DFT results

When KRbSn₂SO₂ (No. 12) is calculated with r2SCAN (remark: doubtful: the cell and its end members may not have kept one structure), the excess enthalpy over a mechanical mixture of R3̄m KRbSn₂O₃ and R3̄m KRbSn₂S₃ is 16.00 meV/atom.